| crystal | symmetry | case | functional | remark | result |
|---|---|---|---|---|---|
| Pt₃VSe₈ | #10 | - | r2SCAN+rVV10 | - | density of states within about 0.4 eV of the Fermi level 0.279 states/eV per atom; spin polarisation near the Fermi level 39.66 %; largest spin moment on one atom 1.725 μB |
| Sc₂TeSe | #156 | -1.6% biaxial strain in the (0001) plane | vdW-DF2 | doubtful: the average over energy may be far from the value at the Fermi level itself, and can even change the other way | density of states within about 0.4 eV of the Fermi level 0.601 states/eV per atom |